Computed values

When the reaction SiH2Cl* → SiH2* + Cl* (decomposition of an adsorbed fragment; the group's Cl moves to a surface Si atom that is three or more bonds from its site, and its Si atom bonds to a surface Si atom that is two bonds from its site) at the two atoms of one dimer (Si-SiH2Cl and Si-Cl) on otherwise clean Si(001)-2×1, strained by −3.0% in its plane (2.22 nm² cell) is calculated with HSE06-D3(BJ)//r2SCAN+rVV10 (remark: r2SCAN+rVV10 missed its lab check on barriers; a state with two lone dangling bonds may have a lower, spin-polarized form), the activation barrier is 0.48 eV and the reverse activation energy is 0.99 eV.
We ran optB88-vdW//r2SCAN+rVV10 on the reaction RuO4 → RuO4* (with its Ru=O added across a bond of the surface's Si, which opens) on a-SiO2 (4.1 Si-CH3/nm²) (1.45 nm² surface unit cell) (remark: r2SCAN+rVV10 missed its lab check on barriers; a lower, reacted state exists; may include the release of crowding strain; one patch of a glass that a learned potential made; the slab may have a lower form) and found that its activation energy Ea referenced to the adsorbed state is 1.89 eV.